Calculated properties

Calculations on a 2D sheet of Sr3CaCd4Br16 with LDA (remark: doubtful: it includes the strain energy of another functional's geometry) yield a ΔE_mix vs. isostructural 2D CaCdBr4 and 2D SrCdBr4 of 0.658 meV atom⁻¹.
Calculations on a 2D sheet of SrCaCd2Br8 with HSE06 (remark: doubtful: it includes the strain energy of another functional's geometry) yield a ΔE_mix vs. isostructural 2D CaCdBr4 and 2D SrCdBr4 of 0.885 meV atom⁻¹.